Calculations on Ga2GeS (space group No. 122) with r2SCAN+D3(BJ) yield a mean atomic volume of 21.7 Å³ per atom.
Calculations on ScKSe2 (space group R3m) with PET-OMAD-S (machine-learned potential) yield a mean atomic volume of 27.8 Å³ per atom.